DFT results

| Compound | Symmetry | Case | Theory | Remark | Formation energy relative to the most stable O site in the extreme Ni-rich limit, where a native defect has zero formation energy [eV] | Formation energy relative to the most stable O site in the extreme Al-rich limit, where a native defect has zero formation energy [eV] | Relative formation energy of O (most stable site = 0) at chemical potentials midway between the two limits [eV] |
|---|---|---|---|---|---|---|---|
| trigonal Al3Ni2 | P-3m1, No. 164 | interstitial oxygen atom (O_i), after kicking one nickel atom out of its site | RPBE | not checked against measurements; a lower pair with a displaced host atom isn't counted | 0.00 | 0.68 | 0.23 |